Calculated properties

When ordered ReS₁.₅Se₀.₅ in P3m1 (using the W₂S₃Se cell parameters) is calculated with revTPSS, the net magnetization is 0.1 μB/atom.

We ran DFT (r2SCAN) on Mn₂Li₆O₇ in C2/m and found that its net magnetization is 0.0 μB/atom.